Computed values

Within HSE06 on r²SCAN geometries, H interstitial at the As-core 30° Shockley partial dislocation in cubic AlAs (F$\bar{4}$3m, no. 216) (Burgers vector 1/6⟨112⟩, line along ⟨110⟩, glide plane (111), core structure: glide set, with its core atoms paired along the line, one defect per 16.1 Å of line) (remark: not checked against measurements) is found to have a stable q (core site, E$_F$ − E$_V$ = E$_g$/2) of -1 e, a most stable charge state in the bulk with the Fermi level at mid-gap of -1 e and an ε(+1/-1) − E$_{VBM}$ in the bulk of 1.04 eV.
Within HSE06 on r²SCAN geometries, Be interstitial at the Ga-core 90° Shockley partial dislocation in cubic GaSb (F$\bar{4}$3m, no. 216) (Burgers vector 1/6⟨112⟩, line along ⟨110⟩, glide plane (111), core structure: glide set, with the double-period reconstruction, one defect per 17.3 Å of line) (remark: not checked against measurements; an electronic state is unsure) is found to have a stable q (core site, E$_F$ − E$_V$ = E$_g$/2) of 0.00 e, a most stable charge state in the bulk with the Fermi level at mid-gap of 0.00 e and a charge transition level ε(+2/0) at the dislocation core, relative to the bulk VBM of 0.30 eV.
Within DD-PBE0 on r²SCAN geometries, a single Rh interstitial in amorphous sp² BN (electron chemical potential at midgap) (remark: not checked against measurements; the glass is a bond-switching model; no lower charge was tried; the guest binds to a flaw of the glass in some cells) is found to have an equilibrium charge state of 0.00 e.
Within HSE06 on r²SCAN geometries, Cu_i at the core of the vacancy-type Frank partial dislocation in cubic Si (Fd$\bar{3}$m, no. 227) (Burgers vector 1/3⟨111⟩, line along ⟨110⟩, fault plane (111), core structure: 5/7 ring, with every atom fourfold, one defect per 15.4 Å of line) (remark: not checked against measurements) is found to have a stable q (core site, E$_F$ − E$_V$ = E$_g$/2) of 1 e, a most stable charge state in the bulk with the Fermi level at mid-gap of 1 e, a charge transition level ε(+1/0) at the dislocation core, relative to the bulk VBM of 0.64 eV, a charge transition level ε(0/-1) at the dislocation core, relative to the bulk VBM of 0.84 eV and an ε(+1/0) − E$_{VBM}$ in the bulk of 1.05 eV.
Within PBEsol on r²SCAN geometries, an extra Ir atom in amorphous SiO$_2$ with one OH group per six Si (electron chemical potential at midgap) (remark: not checked against measurements; the glass is a bond-switching model) is found to have an equilibrium charge state of 0.00 e.
30° Shockley partial dislocation with an Co interstitial in cubic Ge (Fd$\bar{3}$m, no. 227) (Burgers vector 1/6⟨112⟩, line along ⟨110⟩, glide plane (111), core structure: glide set, with its core atoms paired along the line, one defect per 16.1 Å of line) was studied in HSE06 on r²SCAN geometries (remark: not checked against measurements; an electronic state is unsure), where its stable q (core site, E$_F$ − E$_V$ = E$_g$/2) equals 1 e, its most stable charge state in the bulk with the Fermi level at mid-gap equals 1 e and its charge transition level ε(+1/0) at the dislocation core, relative to the bulk VBM equals 0.57 eV.
Within HSE06 on r²SCAN geometries, aluminum on the indium sublattice at the P-core 30° Shockley partial dislocation in cubic InP (F$\bar{4}$3m, no. 216) (Burgers vector 1/6⟨112⟩, line along ⟨110⟩, glide plane (111), core structure: glide set, with its core atoms paired along the line, one defect per 16.7 Å of line) (remark: not checked against measurements) is found to have a stable q (core site, E$_F$ − E$_V$ = E$_g$/2) of 0.00 e and a most stable charge state in the bulk with the Fermi level at mid-gap of 0.00 e.
an extra Rh atom in amorphous La2Si2O7 (Fermi level at mid-gap) was studied in r²SCAN+rVV10 on r²SCAN geometries (remark: not checked against measurements; a learned potential made the glass), where its equilibrium charge state equals 1 e.